DFT results

Task: estimate the r²SCAN+U result for NaAgMoCl6 (P-31c).
Answer: magnetic moment 0.22 μB per atom

Q: What does r²SCAN give for Y2Cr2Ge2C (C2/m)?
A: The magnetic moment is 0.00 μB per atom.

Q: What does r²SCAN give for Hf2CoIr (P4/mmm)?
A: The magnetic moment is 0.40 μB per atom.

Q: What does r²SCAN give for NiRuRhPt (I-4m2)?
A: The magnetic moment is 0.00 μB per atom.

Q: What does r²SCAN+rVV10 give for C24H24O18Yb2 (P-1)?
A: The magnetic moment is 0.01 μB per atom.

Task: estimate the r²SCAN result for Sr5GaSi2 (I4/mcm).
Answer: magnetic moment 0.00 μB per atom

Task: estimate the r²SCAN result for Rb2TlIrO4 (I-4m2).
Answer: magnetic moment 0.25 μB per atom

Q: What does r²SCAN give for PdNb3S6 (R-3)?
A: The magnetic moment is 0.03 μB per atom.

Task: estimate the r²SCAN+U result for MgCoTeO6 (P-31c).
Answer: magnetic moment 0.00 μB per atom

Q: What does r²SCAN+U give for Cs2VH4F10 (P2_1/c)?
A: The magnetic moment is 0.06 μB per atom.

Task: estimate the r²SCAN result for Na4Pu3HfS8 (R-3m).
Answer: magnetic moment 1.00 μB per atom

Task: estimate the r²SCAN result for Sr3RhAmO6 (R-3c).
Answer: magnetic moment 0.00 μB per atom